Simulation summary

* amorphous In-Ga-Zn oxide (In:Ga:Zn = 2:1:1), O atom (bonded to 2 In and 2 Zn; 2.71 Å from the defect) at interstitial H (charge -1; as a hydroxyl; nearest metals Zn at 2.5 Å, Ga at 2.8 Å, In at 2.8 Å, In at 3.0 Å and In at 3.0 Å): r2SCAN meta-GGA (remark: not checked against measurements; a learned potential made the glass; it may ionize in a larger cell; metals trap two of the electrons, and in HSE06 such forms are almost never as stable as charge +1; without the cell's charged background, about 0.2 eV higher per unit of positive charge; with the core hole its sign may differ) initial-state contribution to the O 1s binding energy shift from the average over O atoms in the defect-free film -0.38 eV, initial-state O 1s core-level binding energy shift relative to the same atom in the defect-free structure -0.27 eV
* amorphous In-Ga-Zn-O (In:Ga:Zn = 1:3:2), O atom (bonded to 2 Ga and 1 Zn; 3.90 Å from the defect) at interstitial H (charge +1; as a hydroxyl; nearest metals Ga at 2.3 Å, Zn at 2.4 Å, Ga at 3.3 Å, Zn at 3.3 Å and Zn at 3.4 Å): r2SCAN meta-GGA (remark: not checked against measurements; a learned potential made the glass; without the cell's charged background, about 0.2 eV higher per unit of positive charge; with the core hole its sign may differ) initial-state contribution to the O 1s binding energy shift from the average over O atoms in the defect-free film 0.19 eV, initial-state O 1s core-level binding energy shift relative to the same atom in the defect-free structure 0.29 eV
* low-density a-InGaZnO₄ model with ρ = 5.53 g·cm⁻³, O atom (bonded to 3 In and 1 Zn; 3.40 Å from the defect) at an O vacancy (charge 0; the missing O was bonded to 3 In and 1 Ga; nearest metals In at 1.7 Å, Ga at 1.8 Å, In at 2.4 Å, In at 2.6 Å and Zn at 3.3 Å): r2SCAN meta-GGA (remark: not checked against measurements; a learned potential made the glass; with the core hole its sign may differ) initial-state contribution to the O 1s binding energy shift from the average over O atoms in the defect-free film -0.44 eV, initial-state O 1s core-level binding energy shift relative to the same atom in the defect-free structure -0.10 eV
* amorphous Ga-Zn oxide (Ga:Zn = 5:1), O atom (bonded to 3 Ga; to 4 Ga without the defect; 3.36 Å from the defect) at interstitial H (charge +1; as a hydroxyl; nearest metals Ga at 2.3 Å, Ga at 2.4 Å, Ga at 2.5 Å, Ga at 2.5 Å and Ga at 3.1 Å): r2SCAN meta-GGA (remark: not checked against measurements; a learned potential made the glass; without the cell's charged background, about 0.2 eV higher per unit of positive charge; with the core hole its sign may differ) initial-state contribution to the O 1s binding energy shift from the average over O atoms in the defect-free film -0.55 eV, initial-state O 1s core-level binding energy shift relative to the same atom in the defect-free structure -0.82 eV
* amorphous In-Ga-Zn-O (In:Ga:Zn = 4:1:1), O atom (bonded to 4 In; 2.72 Å from the defect) at an O vacancy holding one H (charge -1; as H on metal; the missing O was bonded to 3 In and 1 Zn; nearest metals Zn at 1.6 Å, In at 2.1 Å, In at 2.2 Å, In at 3.6 Å and In at 3.7 Å): r2SCAN meta-GGA (remark: not checked against measurements; a learned potential made the glass; it may ionize in a larger cell; metals trap two of the electrons, and in HSE06 such forms are almost never as stable as charge +1; includes a lasting rearrangement of the glass; without the cell's charged background, about 0.2 eV higher per unit of positive charge; with the core hole its sign may differ) initial-state contribution to the O 1s binding energy shift from the average over O atoms in the defect-free film -0.26 eV, initial-state O 1s core-level binding energy shift relative to the same atom in the defect-free structure 0.07 eV
* amorphous In-Ga-Zn-O (In:Ga:Zn = 1:1:2), O atom (bonded to 1 Ga and 2 Zn; 3.05 Å from the defect) at an O vacancy holding one H (charge +1; as H on metal; the missing O was bonded to 2 In and 2 Zn; nearest metals Zn at 1.9 Å, In at 2.1 Å, In at 2.5 Å, Zn at 3.0 Å and Ga at 3.4 Å): r2SCAN meta-GGA (remark: not checked against measurements; a learned potential made the glass; without the cell's charged background, about 0.2 eV higher per unit of positive charge; with the core hole its sign may differ) initial-state contribution to the O 1s binding energy shift from the average over O atoms in the defect-free film -0.64 eV, initial-state O 1s core-level binding energy shift relative to the same atom in the defect-free structure 0.02 eV
* amorphous In-Ga-Zn-O (In:Ga:Zn = 10:1:1), O atom (bonded to 2 In and 1 Ga; 3.51 Å from the defect) at an O vacancy (charge +2; the missing O was bonded to 4 In; nearest metals In at 2.1 Å, In at 2.3 Å, In at 2.7 Å, In at 2.9 Å and In at 3.2 Å): r2SCAN meta-GGA (remark: not checked against measurements; a learned potential made the glass; without the cell's charged background, about 0.2 eV higher per unit of positive charge; with the core hole its sign may differ) initial-state contribution to the O 1s binding energy shift from the average over O atoms in the defect-free film -0.21 eV, initial-state O 1s core-level binding energy shift relative to the same atom in the defect-free structure -0.19 eV
* amorphous In-Ga-Zn-O (In:Ga:Zn = 5:1:3), O atom (bonded to 2 In and 2 Zn; 3.97 Å from the defect) at interstitial H (charge +1; as a hydroxyl; nearest metals Ga at 2.4 Å, Zn at 2.5 Å, Zn at 2.6 Å, Zn at 3.1 Å and Ga at 3.2 Å): r2SCAN meta-GGA (remark: not checked against measurements; a learned potential made the glass; includes a lasting rearrangement of the glass; without the cell's charged background, about 0.2 eV higher per unit of positive charge; with the core hole its sign may differ) initial-state contribution to the O 1s binding energy shift from the average over O atoms in the defect-free film 0.05 eV, initial-state O 1s core-level binding energy shift relative to the same atom in the defect-free structure 0.05 eV
* amorphous In-Ga-Zn-O (In:Ga:Zn = 5:1:6), O atom (neighbours Zn at 1.92 Å (which has 4 O), Zn at 1.99 Å (3 O), Zn at 2.09 Å (4 O); H at 2.29 Å; 1.69 Å from the defect) at an O vacancy holding one H (charge -1; as H on metal; the missing O was bonded to 1 In, 1 Ga and 2 Zn; nearest metals Zn at 1.9 Å, Ga at 1.9 Å, In at 2.2 Å, Zn at 2.3 Å and Zn at 3.4 Å): r2SCAN meta-GGA (remark: not checked against measurements; a learned potential made the glass; it may ionize in a larger cell; metals trap two of the electrons, and in HSE06 such forms are almost never as stable as charge +1; without the cell's charged background, about 0.2 eV higher per unit of positive charge; with the core hole its sign may differ) initial-state contribution to the O 1s binding energy shift from the average over O atoms in the defect-free film -0.83 eV, initial-state O 1s core-level binding energy shift relative to the same atom in the defect-free structure -0.80 eV
* amorphous In-Ga-Zn-O (In:Ga:Zn = 1:2:1), O atom (bonded to 1 Ga and 2 Zn; 2.47 Å from the defect) at an O vacancy (charge 0; the missing O was bonded to 1 In, 2 Ga and 1 Zn; nearest metals Ga at 1.6 Å, In at 1.7 Å, Ga at 2.1 Å, Zn at 2.5 Å and Zn at 3.6 Å): r2SCAN meta-GGA (remark: not checked against measurements; a learned potential made the glass; with the core hole its sign may differ) initial-state contribution to the O 1s binding energy shift from the average over O atoms in the defect-free film -0.30 eV, initial-state O 1s core-level binding energy shift relative to the same atom in the defect-free structure 0.07 eV
* amorphous In-Ga-Zn-O (In:Ga:Zn = 3:1:2), O atom (bonded to 1 In, 2 Ga and 1 Zn; 2.76 Å from the defect) at interstitial H (charge -1; as H on metal; nearest metals Zn at 1.8 Å, In at 1.9 Å, Zn at 2.5 Å, In at 2.7 Å and Ga at 3.3 Å): r2SCAN meta-GGA (remark: not checked against measurements; a learned potential made the glass; usually not the lowest form at this charge; includes a lasting rearrangement of the glass; without the cell's charged background, about 0.2 eV higher per unit of positive charge; with the core hole its sign may differ) initial-state contribution to the O 1s binding energy shift from the average over O atoms in the defect-free film 0.35 eV, initial-state O 1s core-level binding energy shift relative to the same atom in the defect-free structure 0.02 eV
* amorphous In-Ga-Zn-O (In:Ga:Zn = 1:3:6), O atom (bonded to 2 Ga and 1 Zn; 3.44 Å from the defect) at an O vacancy holding one H (charge -1; as H on metal; the missing O was bonded to 1 In and 2 Zn; nearest metals Zn at 1.8 Å, In at 2.1 Å, Zn at 2.8 Å, Zn at 2.8 Å and Zn at 3.0 Å): r2SCAN meta-GGA (remark: not checked against measurements; a learned potential made the glass; it may ionize in a larger cell; metals trap two of the electrons, and in HSE06 such forms are almost never as stable as charge +1; without the cell's charged background, about 0.2 eV higher per unit of positive charge; with the core hole its sign may differ) initial-state contribution to the O 1s binding energy shift from the average over O atoms in the defect-free film -0.02 eV, initial-state O 1s core-level binding energy shift relative to the same atom in the defect-free structure -0.19 eV
* amorphous In-Ga-Zn-O (In:Ga:Zn = 3:2:1), O atom (bonded to 2 In and 1 Ga; 3.30 Å from the defect) at interstitial H (charge +1; as a hydroxyl; nearest metals In at 2.4 Å, In at 2.6 Å, Ga at 2.6 Å, Ga at 2.6 Å and Zn at 2.7 Å): r2SCAN meta-GGA (remark: not checked against measurements; a learned potential made the glass; without the cell's charged background, about 0.2 eV higher per unit of positive charge; with the core hole its sign may differ) initial-state contribution to the O 1s binding energy shift from the average over O atoms in the defect-free film -0.27 eV, initial-state O 1s core-level binding energy shift relative to the same atom in the defect-free structure 0.01 eV
* amorphous In-Ga-Zn oxide (In:Ga:Zn = 2:1:2), O atom (bonded to 1 In, 2 Ga and 1 Zn; 3.22 Å from the defect) at an O vacancy (charge 0; the missing O was bonded to 1 In, 1 Ga and 2 Zn; nearest metals Zn at 1.5 Å, Ga at 1.7 Å, In at 1.9 Å, Zn at 2.6 Å and Zn at 3.6 Å): r2SCAN meta-GGA (remark: not checked against measurements; a learned potential made the glass; with the core hole its sign may differ) initial-state contribution to the O 1s binding energy shift from the average over O atoms in the defect-free film 0.10 eV, initial-state O 1s core-level binding energy shift relative to the same atom in the defect-free structure -0.09 eV
* a-InGaO (In:Ga = 3:1), O atom (bonded to 3 In and 1 Ga; to 2 In and 1 Ga without the defect; 3.61 Å from the defect) at interstitial H (charge +1; as a hydroxyl; nearest metals In at 2.7 Å, In at 2.8 Å, In at 2.8 Å, In at 3.0 Å and In at 3.0 Å): r2SCAN meta-GGA (remark: not checked against measurements; a learned potential made the glass; includes a lasting rearrangement of the glass; without the cell's charged background, about 0.2 eV higher per unit of positive charge; with the core hole its sign may differ) initial-state contribution to the O 1s binding energy shift from the average over O atoms in the defect-free film 0.31 eV, initial-state O 1s core-level binding energy shift relative to the same atom in the defect-free structure 0.09 eV
* amorphous Ga-Zn oxide (Ga:Zn = 2:1), O atom (bonded to 3 Ga; 3.07 Å from the defect) at interstitial H (charge -1; as a hydroxyl; nearest metals Zn at 2.4 Å, Zn at 2.5 Å, Zn at 2.6 Å, Zn at 2.8 Å and Ga at 2.8 Å): r2SCAN meta-GGA (remark: not checked against measurements; a learned potential made the glass; metals trap two of the electrons, and in HSE06 such forms are almost never as stable as charge +1; includes a lasting rearrangement of the glass; without the cell's charged background, about 0.2 eV higher per unit of positive charge; with the core hole its sign may differ) initial-state contribution to the O 1s binding energy shift from the average over O atoms in the defect-free film -0.82 eV, initial-state O 1s core-level binding energy shift relative to the same atom in the defect-free structure -0.19 eV
* a-GaZnO (Ga:Zn = 1:1), O atom (bonded to 2 Ga and 2 Zn; 3.12 Å from the defect) at an O vacancy holding one H (charge -1; as H on metal; the missing O was bonded to 2 Ga and 2 Zn; nearest metals Ga at 1.3 Å, Zn at 1.8 Å, Zn at 2.1 Å, Zn at 3.2 Å and Zn at 3.4 Å): r2SCAN meta-GGA (remark: not checked against measurements; a learned potential made the glass; metals trap two of the electrons, and in HSE06 such forms are almost never as stable as charge +1; without the cell's charged background, about 0.2 eV higher per unit of positive charge; with the core hole its sign may differ) initial-state contribution to the O 1s binding energy shift from the average over O atoms in the defect-free film 0.29 eV, initial-state O 1s core-level binding energy shift relative to the same atom in the defect-free structure -0.30 eV
* amorphous In-Ga-Zn-O (In:Ga:Zn = 3:1:1), O atom (bonded to 2 In and 1 Ga; 1.94 Å from the defect) at interstitial H (charge -1; as a hydroxyl; nearest metals In at 2.7 Å, In at 2.7 Å, In at 2.9 Å, In at 3.0 Å and Ga at 3.0 Å): r2SCAN meta-GGA (remark: not checked against measurements; a learned potential made the glass; metals trap two of the electrons, and in HSE06 such forms are almost never as stable as charge +1; without the cell's charged background, about 0.2 eV higher per unit of positive charge; with the core hole its sign may differ) initial-state contribution to the O 1s binding energy shift from the average over O atoms in the defect-free film -0.14 eV, initial-state O 1s core-level binding energy shift relative to the same atom in the defect-free structure 0.32 eV
* a-InZnO (In:Zn = 5:1), O atom (bonded to 4 In; 2.69 Å from the defect) at interstitial H (charge -1; as H on metal; nearest metals In at 1.9 Å, In at 2.0 Å, In at 2.2 Å, In at 3.2 Å and Zn at 3.3 Å): r2SCAN meta-GGA (remark: not checked against measurements; a learned potential made the glass; usually not the lowest form at this charge; without the cell's charged background, about 0.2 eV higher per unit of positive charge; with the core hole its sign may differ) initial-state contribution to the O 1s binding energy shift from the average over O atoms in the defect-free film 0.22 eV, initial-state O 1s core-level binding energy shift relative to the same atom in the defect-free structure -0.22 eV
* amorphous In-Ga-Zn-O (In:Ga:Zn = 1:1:4), O atom (bonded to 4 Zn; 2.74 Å from the defect) at an O vacancy holding one H (charge -1; as H on metal; the missing O was bonded to 4 Zn; nearest metals Zn at 1.1 Å, Zn at 1.6 Å, Zn at 2.2 Å, Zn at 3.2 Å and Zn at 3.3 Å): r2SCAN meta-GGA (remark: not checked against measurements; a learned potential made the glass; metals trap two of the electrons, and in HSE06 such forms are almost never as stable as charge +1; includes a lasting rearrangement of the glass; without the cell's charged background, about 0.2 eV higher per unit of positive charge; with the core hole its sign may differ) initial-state contribution to the O 1s binding energy shift from the average over O atoms in the defect-free film -0.17 eV, initial-state O 1s core-level binding energy shift relative to the same atom in the defect-free structure 0.04 eV
* a-GaZnO (Ga:Zn = 1:2), O atom (bonded to 1 Ga and 2 Zn; to 1 Ga and 3 Zn without the defect; 3.16 Å from the defect) at interstitial H (charge -1; as a hydroxyl; nearest metals Ga at 2.3 Å, Zn at 2.3 Å, Zn at 2.4 Å, Zn at 2.6 Å and Zn at 2.7 Å): r2SCAN meta-GGA (remark: not checked against measurements; a learned potential made the glass; metals trap two of the electrons, and in HSE06 such forms are almost never as stable as charge +1; includes a lasting rearrangement of the glass; without the cell's charged background, about 0.2 eV higher per unit of positive charge; with the core hole its sign may differ) initial-state contribution to the O 1s binding energy shift from the average over O atoms in the defect-free film -0.54 eV, initial-state O 1s core-level binding energy shift relative to the same atom in the defect-free structure -0.53 eV
* amorphous In-Ga-Zn-O (In:Ga:Zn = 2:2:1), O atom (bonded to 2 In and 2 Ga; 3.96 Å from the defect) at interstitial H (charge -1; as H on metal; nearest metals Ga at 1.7 Å, Zn at 1.8 Å, Zn at 2.7 Å, Ga at 3.0 Å and Ga at 3.1 Å): r2SCAN meta-GGA (remark: not checked against measurements; a learned potential made the glass; usually not the lowest form at this charge; without the cell's charged background, about 0.2 eV higher per unit of positive charge; with the core hole its sign may differ) initial-state contribution to the O 1s binding energy shift from the average over O atoms in the defect-free film -0.26 eV, initial-state O 1s core-level binding energy shift relative to the same atom in the defect-free structure -0.03 eV
* a-GaZnO (Ga:Zn = 1:5), O atom (bonded to 4 Zn; 2.87 Å from the defect) at an O vacancy (charge 0; the missing O was bonded to 4 Zn; nearest metals Zn at 1.5 Å, Zn at 1.7 Å, Zn at 2.0 Å, Zn at 2.1 Å and Zn at 2.8 Å): r2SCAN meta-GGA (remark: not checked against measurements; a learned potential made the glass; with the core hole its sign may differ) initial-state contribution to the O 1s binding energy shift from the average over O atoms in the defect-free film 0.45 eV, initial-state O 1s core-level binding energy shift relative to the same atom in the defect-free structure 0.05 eV
* amorphous In-Ga-Zn-O (In:Ga:Zn = 2:1:3), O atom (bonded to 1 Ga and 3 Zn; to 1 Ga and 2 Zn without the defect; 3.55 Å from the defect) at an O vacancy (charge +2; the missing O was bonded to 1 In, 1 Ga and 2 Zn; nearest metals Zn at 1.8 Å, In at 2.1 Å, Zn at 2.5 Å, Ga at 2.7 Å and Zn at 3.1 Å): r2SCAN meta-GGA (remark: not checked against measurements; a learned potential made the glass; includes a lasting rearrangement of the glass; without the cell's charged background, about 0.2 eV higher per unit of positive charge; with the core hole its sign may differ) initial-state contribution to the O 1s binding energy shift from the average over O atoms in the defect-free film -0.32 eV, initial-state O 1s core-level binding energy shift relative to the same atom in the defect-free structure 0.23 eV
* amorphous In-Ga-Zn-O (In:Ga:Zn = 2:3:1), O atom (bonded to 1 In, 2 Ga and 1 Zn; to 1 In, 1 Ga and 1 Zn without the defect; 3.50 Å from the defect) at an O vacancy holding one H (charge +1; as H on metal; the missing O was bonded to 1 In, 2 Ga and 1 Zn; nearest metals Ga at 2.0 Å, Ga at 2.2 Å, Zn at 2.2 Å, In at 2.6 Å and Ga at 2.9 Å): r2SCAN meta-GGA (remark: not checked against measurements; a learned potential made the glass; includes a lasting rearrangement of the glass; without the cell's charged background, about 0.2 eV higher per unit of positive charge; with the core hole its sign may differ) initial-state contribution to the O 1s binding energy shift from the average over O atoms in the defect-free film 0.10 eV, initial-state O 1s core-level binding energy shift relative to the same atom in the defect-free structure 0.57 eV
* a-InGaO (In:Ga = 2:1), O atom (bonded to 2 In and 2 Ga; 3.81 Å from the defect) at interstitial H (charge -1; as a hydroxyl; nearest metals Ga at 2.4 Å, In at 2.5 Å, Ga at 2.6 Å, In at 2.6 Å and In at 2.7 Å): r2SCAN meta-GGA (remark: not checked against measurements; a learned potential made the glass; metals trap two of the electrons, and in HSE06 such forms are almost never as stable as charge +1; without the cell's charged background, about 0.2 eV higher per unit of positive charge; with the core hole its sign may differ) initial-state contribution to the O 1s binding energy shift from the average over O atoms in the defect-free film 0.02 eV, initial-state O 1s core-level binding energy shift relative to the same atom in the defect-free structure 0.21 eV
* amorphous In-Ga-Zn oxide (In:Ga:Zn = 1:4:1), O atom (of a hydroxyl; neighbours Ga at 2.01 Å (which has 5 O), Ga at 2.11 Å (6 O), In at 2.25 Å (5 O); H at 0.991 Å; 0.99 Å from the defect) at an O vacancy holding two H (charge +2; as one H on metal and a hydroxyl; the missing O was bonded to 3 Ga; nearest metals Ga at 1.8 Å, Ga at 2.4 Å, Ga at 2.8 Å, Ga at 2.9 Å and Ga at 3.1 Å): r2SCAN meta-GGA (remark: not checked against measurements; a learned potential made the glass; without the cell's charged background, about 0.2 eV higher per unit of positive charge; with the core hole its sign may differ) initial-state contribution to the O 1s binding energy shift from the average over O atoms in the defect-free film 0.98 eV, initial-state O 1s core-level binding energy shift relative to the same atom in the defect-free structure 1.34 eV
* a-InZnO (In:Zn = 2:1), O atom (bonded to 3 In; to 4 In without the defect; 3.70 Å from the defect) at an O vacancy (charge +2; the missing O was bonded to 4 In; nearest metals In at 2.0 Å, In at 2.1 Å, In at 2.3 Å, In at 2.6 Å and In at 3.4 Å): r2SCAN meta-GGA (remark: not checked against measurements; a learned potential made the glass; without the cell's charged background, about 0.2 eV higher per unit of positive charge; with the core hole its sign may differ) initial-state contribution to the O 1s binding energy shift from the average over O atoms in the defect-free film 0.20 eV, initial-state O 1s core-level binding energy shift relative to the same atom in the defect-free structure -0.46 eV